Simulation summary

According to GFN1-xTB (tight binding), Al2 As1 Ga1 P2 [I4mm] has a shear modulus (Hill average) of 34.07 GPa, a Young's modulus (Hill average) of 90.01 GPa, an elastic constant C11 of 125.0 GPa, an elastic constant C12 of 74.90 GPa, an elastic constant C13 of 49.00 GPa and an elastic constant C33 of 158.0 GPa.

According to PET-MAD-S 1.6 (machine-learned potential), PdPb [Cmcm] has a shear modulus (Hill average) of 18.69 GPa, a Young's modulus (Hill average) of 51.91 GPa, a Poisson's ratio (Hill average) of 0.389, a longitudinal speed of sound in a polycrystal of 2.956 km/s, a transverse speed of sound in a polycrystal of 1.261 km/s and an elastic Debye temperature of 151.1 K.